Simulation summary

r²SCAN+rVV10 gives a free-standing (010) slab of monoclinic (P21/c) Hf₀.₅Zr₀.₅O₂ with 5 cation layers (interleaved Hf and Zr atomic planes, adsorbate-free) (remark: not checked against measurements; it may have no barrier to the lower form; only metastable) an average cation Bader charge in cation layer 1 (counted from the surface with the higher vacuum level) of 2.62 e, an average cation Bader charge in cation layer 2 (counted from the surface with the higher vacuum level) of 2.65 e, an average cation Bader charge in cation layer 3 (counted from the surface with the higher vacuum level) of 2.66 e, an average cation Bader charge in cation layer 4 (counted from the surface with the higher vacuum level) of 2.66 e and an average cation Bader charge in cation layer 5 (counted from the surface with the higher vacuum level) of 2.57 e.
r²SCAN+rVV10 gives a substrate-free SnO₂ film (tetragonal rutile, P42/mnm) with (100) orientation and 6 layers of cations (bare slab, in-plane cell relaxed, areas from the unrelaxed cell) (remark: not checked against measurements) an average Bader charge per cation in cation layer 1 from each surface, both sides averaged of 2.46 e, an average Bader charge per cation in cation layer 2 from each surface, both sides averaged of 2.60 e and an average Bader charge per cation in cation layer 3 from each surface, both sides averaged of 2.61 e.
r²SCAN+rVV10 gives an unsupported (111) nanosheet comprising 2 cationic layers of orthorhombic Pca21-HfO₂ (polar axis: c, adsorbates: none) (remark: not checked against measurements) a mean QTAIM charge of the cations in cation plane 1 from the surface at the positive end of the polarization of 2.64 e and a mean QTAIM charge of the cations in cation plane 2 from the surface at the positive end of the polarization of 2.64 e.
r²SCAN+rVV10 gives a free-standing (100) film of 6 cation layers cut from monoclinic (P21/c) ZrO2 (with 1 HF taken up on each face per 28 Å² cell) (remark: not checked against measurements) an average Bader charge per cation in cation layer 1 from each surface, both sides averaged of 2.66 e, an average Bader charge per cation in cation layer 2 from each surface, both sides averaged of 2.67 e and an average Bader charge per cation in cation layer 3 from each surface, both sides averaged of 2.67 e.